First-principles data

As measured, SrO (Fm-3m) has a formation enthalpy of -3.07 eV/atom (298 K). HSE06 gives B1 strontium oxide a formation energy from the elements of -2.76 eV per atom. Boltzmann equation in r²SCAN gives K3AsO3 [P213] (temperature: 300) a mean phonon thermal conductivity at room temperature calculated with the r2SCAN functional of 0.71 W m-1 K-1, a smallest principal value of the lattice thermal conductivity tensor at room temperature from the Boltzmann transport equation with r²SCAN of 0.71 W m-1 K-1, a ratio of κL in the most conductive direction to that in the least conductive at room temperature (Boltzmann transport, r²SCAN) of 1.00, a mean phonon Γ/ω at room temperature (r2SCAN BTE) of 5.5 % and a coherence fraction κC/(κP + κC) at room temperature from r2SCAN BTE calculations of 44 %. Measurements on ICl (P21/c) find a density of 3.85 g/cm³ (298 K). HSE06+D3 gives ICl [P21/c] a calculated smallest valence-to-conduction band separation at the same k-point of 2.95 eV and a calculated density of 4.06 g/cm^3. r²SCAN+rVV10 gives Hf₄CuP [P4/mcc] a volume of 17.9 Å³/atom. DD-r²SCANH gives tetragonal magnesium orthotitanate a calculated E_gap of 6.45 eV. r²SCAN gives BaPtBi [P6₃/mmc] a volume of 31.5 Å³/atom. r²SCAN predicts that LaY₂Ag₃ [P-3m1] has a minimum over directions of the r2SCAN phonon-limited resistivity ρ at room temperature of 28.45 micro-ohm cm, a maximum-to-minimum directional resistivity ratio from the r²SCAN functional of 1.18, a Ziman resistivity ρe-ph at T = 77 K (r²SCAN) of 6.97 micro-ohm cm, a r2SCAN phonon-limited TCR at room temperature of 0.341 % per K, a Drude momentum relaxation time at room temperature calculated with r²SCAN of 8.3 fs and a plasma energy ħω_p (r2SCAN) of 4.33 eV. r²SCAN gives ScCu₄Sn [F-43m] a calculated E_gap of 0.00 eV. r²SCAN+rVV10 gives KThSe₄ [Pmmm] a formation energy from the elements of -1.33 eV per atom. r²SCAN predicts that Ba2Mg2Hg [I4/mmm] has a calculated density of 4.60 g/cm^3, an energy relative to competing phases of 167 meV per atom, an energy of cohesion of 1.72 eV per atom and a N(EF) of 0.86 per eV per atom. PBEsol, from the optical spectrum predicts that Ca₄ZrPt₂Ag₂ [I4/mmm] (wavelength: 633, thickness: 10) has a plasma frequency of the Drude term of 3.93 eV. r²SCAN gives NaCa₄(BO₃)₃ [Pm] (remark: without LO-TO splitting) a highest optical phonon frequency at Γ of 1363 cm⁻¹. r²SCAN+rVV10 gives cesium auride [Cmcm] a magnetic moment of 0.00 μB per atom. r²SCAN+rVV10 predicts that potassium tribromide [I4/mcm] has a magnetic moment of 0.00 μB per atom. r²SCAN predicts that Na₂CdSnS₄ [Pc] has a maximum thickness-mode coupling k_t² for longitudinal bulk acoustic waves of 8.9 %, a highest longitudinal piezoelectric charge constant of 29.2 pC/N, a maximum longitudinal piezoelectric constant e33 of 0.51 C/m², a max. clamped-film piezoelectric constant e31,f of 0.65 C/m², a g33,max of 341.5 mV m/N and a maximum energy harvesting figure of merit e31,f²/ε of 6.0 GPa. PBE predicts that BaPdIn [P2₁3] has a volume of 32.2 Å³/atom. r²SCAN predicts that CsSn₂Cl₅ [I4/mcm] has an optical dielectric constant calculated with r2SCAN of 3.80. HSE06 gives potassium cyanate [R3m] a calculated E_gap of 5.80 eV. r²SCAN+D3 gives Bi2TeS2 [R-3m] a formation energy from the elements of -0.31 eV per atom. As measured, Ca2Nb2O7 (P21) has a static permittivity of 45 (298 K, approximate, at 50 MHz). r²SCAN gives calcium pyroniobate [Cc] an εs of 118.1. r²SCAN predicts that Pd₃InSnS₂ [R-3m] has a calculated density of 7.68 g/cm^3, an energy relative to competing phases of 104 meV per atom, an energy of cohesion of 3.90 eV per atom and a N(EF) of 0.49 per eV per atom. r²SCAN+rVV10 gives Bi₂TeO₄Br₂ [I4/mmm] a magnetic moment of 0.00 μB per atom. r²SCAN+rVV10 predicts that Tl₄BaV₂O₈ [I4₁/a] has a calculated smallest valence-to-conduction band separation at the same k-point of 2.98 eV. r²SCAN+rVV10 predicts that NaLi₃S₂ [P4/nmm] has a calculated density of 1.84 g/cm^3, an energy relative to competing phases of 1 meV per atom and an energy of cohesion of 3.48 eV per atom.